DFT results

## orthorhombic iron monoboride (#63), manganese on the iron site (Mn_{Fe}), substituted fraction x = 1/12
DFT-r2SCAN results
electronic DOS in a window of about ±0.4 eV centered on the Fermi energy: 0.453 states/eV per atom
DOS spin polarization near E_F: -44.53 %
net magnetic moment of the simulation cell (spin only): 23.7 μB
highest spin moment of any atom: 2.331 μB

## cubic Fe11Si5 (#221), indium on the iron site (In_{Fe}) (next to 3 Fe and 5 Si), 9.09% In doping
HSE12s results
electronic DOS in a window of about ±0.4 eV centered on the Fermi energy: 0.269 states/eV per atom
DOS spin polarization near E_F: -33.39 %
net magnetic moment of the simulation cell (spin only): 28.85 μB
highest spin moment of any atom: 3.252 μB

## AgCu2Al (P4mm), neutral Ag vacancy, 32-atom cell
DFT-r2SCAN results
electronic DOS in a window of about ±0.4 eV centered on the Fermi energy: 0.271 states/eV per atom

## monoclinic HfSc2Ca3As6 (#12)
DFT-HSE06 results
electronic DOS in a window of about ±0.4 eV centered on the Fermi energy: 0.326 states/eV per atom

## LaYBi2 (R-3m), P substituting for Bi, 1 in 14
DFT-HSE06 results
electronic DOS in a window of about ±0.4 eV centered on the Fermi energy: 0.114 states/eV per atom

## trigonal Al3CuTi2 (#156), lead on the aluminum site (Pb_{Al}) (site 2 of 3), 16.7% Pb doping
r2SCAN-L results
electronic DOS in a window of about ±0.4 eV centered on the Fermi energy: 0.776 states/eV per atom

## cubic Cu3AsS4 (#215), neutral sulfur monovacancy (V_{S}), 32-site supercell
DFT-HSE06 results
electronic DOS in a window of about ±0.4 eV centered on the Fermi energy: 0.131 states/eV per atom

## trigonal ZrHf2S4Te2 (#156)
optB88-vdW results
electronic DOS in a window of about ±0.4 eV centered on the Fermi energy: 0.226 states/eV per atom

## orthorhombic In6Rh5 (#71)
HISS results
electronic DOS in a window of about ±0.4 eV centered on the Fermi energy: 0.282 states/eV per atom

## cubic AlAgBaH6 (#216), gallium on the aluminum site (Ga_{Al}), substituted fraction x = 1/4
DFT-PBEsol results
electronic DOS in a window of about ±0.4 eV centered on the Fermi energy: 0.075 states/eV per atom

## tetragonal AgY5 (#123), zirconium on the yttrium site (Zr_{Y}) (site 1 of 3), substituted fraction x = 1/20
MS-PBEl results
electronic DOS in a window of about ±0.4 eV centered on the Fermi energy: 1.409 states/eV per atom

## Ca4HfNb3N8 (R-3m), neutral Nb-on-Ca antisite (site 1 of 2), 32-atom cell
DFT-PBEsol results
electronic DOS in a window of about ±0.4 eV centered on the Fermi energy: 0.323 states/eV per atom

## yuanjiangite (SnAu), copper on the gold site (Cu_{Au}), substituted fraction x = 1/16
DFT-r2SCAN results
electronic DOS in a window of about ±0.4 eV centered on the Fermi energy: 0.318 states/eV per atom

## trigonal Sn5Cu2AgAu4 (#156), neutral gold monovacancy (V_{Au}) (site 2 of 4), 36-site supercell
optPBE-vdW results
electronic DOS in a window of about ±0.4 eV centered on the Fermi energy: 0.400 states/eV per atom

## rhombohedral NiCaBa3 (#166), zinc on the nickel site (Zn_{Ni}), substituted fraction x = 1/7
vdW-DF3-opt1 results
electronic DOS in a window of about ±0.4 eV centered on the Fermi energy: 0.981 states/eV per atom

## Y4PtSe2S (P2/m), Hf substituting for Y (next to 2 Pt, 1 S and 3 Se), 1 in 16
rev-vdW-DF2 results
electronic DOS in a window of about ±0.4 eV centered on the Fermi energy: 0.542 states/eV per atom

## tetragonal Ru2LaSrGe2 (#99)
DFT-r2SCAN results
electronic DOS in a window of about ±0.4 eV centered on the Fermi energy: 0.607 states/eV per atom

## TiAg4 (Immm)
LDA (VWN) results
electronic DOS in a window of about ±0.4 eV centered on the Fermi energy: 0.580 states/eV per atom

## trigonal GaZnAg (#156), germanium on the gallium site (Ge_{Ga}), substituted fraction x = 1/9
TM results
remark: doubtful
electronic DOS in a window of about ±0.4 eV centered on the Fermi energy: 0.344 states/eV per atom

## hexagonal ZnSc4N3 (#194), carbon on the nitrogen site (C_{N}) (site 2 of 2), 16.7% C doping
optB88-vdW results
electronic DOS in a window of about ±0.4 eV centered on the Fermi energy: 0.444 states/eV per atom

## Pt3Ag (P-6m2), neutral N interstitial, 36-atom cell
N12 results
electronic DOS in a window of about ±0.4 eV centered on the Fermi energy: 1.033 states/eV per atom

## TaTi2C3 (P-3m1), N substituting for C (next to 3 Ta and 3 Ti), 1 in 12
HISS results
electronic DOS in a window of about ±0.4 eV centered on the Fermi energy: 0.187 states/eV per atom

## orthorhombic Al8CuPt2Ir (#21), neutral antisite aluminum on the platinum sublattice (Al_{Pt}) (next to 8 Al and 2 Ir), 36-site supercell
DFT-PBEsol results
electronic DOS in a window of about ±0.4 eV centered on the Fermi energy: 0.408 states/eV per atom

## trigonal tantalum disilicide (#153), copper on the tantalum site (Cu_{Ta}), substituted fraction x = 1/9
DFT-PBEsol results
electronic DOS in a window of about ±0.4 eV centered on the Fermi energy: 0.293 states/eV per atom

## cubic GaY3N (#221), neutral yttrium monovacancy (V_{Y}), 40-site supercell
revTPSS results
electronic DOS in a window of about ±0.4 eV centered on the Fermi energy: 0.376 states/eV per atom

## tetragonal PtCrMo2N (#123), neutral antisite chromium on the molybdenum sublattice (Cr_{Mo}), 30-site supercell
r2SCAN+rVV10 results
remark: doubtful
electronic DOS in a window of about ±0.4 eV centered on the Fermi energy: 0.699 states/eV per atom
DOS spin polarization near E_F: -1.10 %
net magnetic moment of the simulation cell (spin only): 8.899 μB
highest spin moment of any atom: 2.509 μB

## orthorhombic Ru2Si (#62)
revTPSS results
electronic DOS in a window of about ±0.4 eV centered on the Fermi energy: 0.770 states/eV per atom

## Cu3Sn (P63/mmc), Y substituting for Sn, 1 in 6
DFT-r2SCAN results
electronic DOS in a window of about ±0.4 eV centered on the Fermi energy: 0.284 states/eV per atom

## tetragonal In4NPAs2 (#111), sulfur on the arsenic site (S_{As}), substituted fraction x = 1/8
r2SCAN+SOC results
electronic DOS in a window of about ±0.4 eV centered on the Fermi energy: 0.091 states/eV per atom

## CaY3Si8 (P-4m2), neutral Si vacancy (site 3 of 4), 24-atom cell
DFT-r2SCAN results
electronic DOS in a window of about ±0.4 eV centered on the Fermi energy: 0.303 states/eV per atom

## tetragonal Sn3Ba (#139)
r2SCAN+SOC results
electronic DOS in a window of about ±0.4 eV centered on the Fermi energy: 0.462 states/eV per atom

## PtNi2Si3 (R3m)
DFT (LDA) results
electronic DOS in a window of about ±0.4 eV centered on the Fermi energy: 0.413 states/eV per atom